Computed values

Q: What does HSEsol give for AuZnI₃ [C2/m] (using the InZnI₃ cell parameters) (remark: doubtful: a control may not isolate what it is meant to, or may not be quite as described)?
A: The calculated minimum direct band gap is 3.282 eV and the median optical excitation energy is 6.999 eV.

Task: estimate the r2SCAN+D3(BJ) result for ZnB2C8N8 [P-3m1].
Answer: calculated minimum direct band gap 5.870 eV

Task: estimate the r2SCAN meta-GGA result for CaH₂ [Fm3̄m] (+1% (001) biaxial strain, out-of-plane dimension fixed).
Answer: calculated minimum direct band gap 3.436 eV

Q: What does DD-PBE0 give for CsNa₂TaSe₄ [I4̄2m]?
A: The calculated minimum direct band gap is 3.465 eV.

Q: What does r2SCAN meta-GGA give for Mg₂HgZnTe₄ [R3m]?
A: The calculated minimum direct band gap is 1.062 eV.

Q: What does HSE06@PBE give for K₃SF [Pm3̄m]?
A: The calculated minimum direct band gap is 3.491 eV.

Task: estimate the HSE06+D3 result for C₆H₉NO₄S [P2₁/c] (P = 2 GPa).
Answer: calculated minimum direct band gap 4.862 eV

Task: estimate the SOGGA result for Cu2HgSiTe4 [Pmn21].
Answer: calculated minimum direct band gap 0.171 eV

Q: What does HSE06@PBE give for PbGe3O8 [C2/m] (+1.6% uniaxial strain along [010])?
A: The calculated minimum direct band gap is 1.918 eV.

Task: estimate the HSE06 hybrid DFT result for Sc₃GaAl₄N₈ [Cm] (-2% equibiaxial strain in (010)).
Answer: calculated minimum direct band gap 4.488 eV, energy relative to the unstrained structure 8.760 meV atom⁻¹ and direction-averaged in-plane stress σip (positive for tension) -5.652 GPa

Task: estimate the PBE0 result for IrAuS4 [P2/m].
Answer: calculated minimum direct band gap 2.235 eV

Task: estimate the HSE06 hybrid DFT result for ScIn₂AlN₄ [I4/mmm].
Answer: calculated minimum direct band gap 2.707 eV

Task: estimate the HSE06 hybrid DFT result for BaTiAs2O8 [C2/m].
Answer: calculated minimum direct band gap 4.406 eV and median optical excitation energy 10.86 eV

Q: What does PBEsol+D3(BJ) give for C₂H₆Hg [P2₁/c] (P = 2 GPa)?
A: The calculated minimum direct band gap is 4.023 eV.

Task: estimate the rVV10 result for C2H6N4O2 [P21/c].
Answer: calculated minimum direct band gap 2.780 eV

Task: estimate the optB88-vdW result for PbGe₂SeTe₂ [Immm].
Answer: calculated minimum direct band gap 0.544 eV

Task: estimate the HSE06 hybrid DFT result for MgCdHg4Se2Te4 [C2].
Answer: calculated minimum direct band gap 2.089 eV and hole effective mass (harmonic mean over directions) 1.195 m_0

Q: What does M11 give for CaBi₂O₆ [P3̄1m]?
A: The calculated minimum direct band gap is 7.811 eV.

Task: estimate the HSE06@PBE result for BeZnTe2 [P-4m2] (-0.75% biaxial strain in the (001) plane).
Answer: calculated minimum direct band gap 2.758 eV

Task: estimate the DD-r2SCANH result for NaAu₃ZrTe₄ [P4̄2m] (-2.4% equibiaxial strain in (100)).
Answer: calculated minimum direct band gap 1.484 eV

Task: estimate the HSE06+D3(BJ) result for SeOCl₂ [P2₁/m] (P = 1.5 GPa).
Answer: calculated minimum direct band gap 4.235 eV and median optical excitation energy 7.138 eV

Task: estimate the HSE06 hybrid DFT result for Cu₂CdSiS₃Te [Cm].
Answer: calculated minimum direct band gap 1.854 eV and hole effective mass (harmonic mean over directions) 0.723 m_0

Q: What does HSE06+D3(BJ) give for C₂₀H₁₂As₄S₄ [C2/c]?
A: The calculated minimum direct band gap is 1.563 eV, the hole effective mass (harmonic mean over directions) is 2.669 m_0, the Voigt–Reuss–Hill shear modulus is 4.07 GPa, the Hill-averaged Young's modulus is 10.67 GPa and the polycrystalline Poisson's ratio ν (Hill average) is 0.311.

Q: What does TASK give for MgCdZnHgTe₄ [Pmm2]?
A: The calculated minimum direct band gap is 1.698 eV.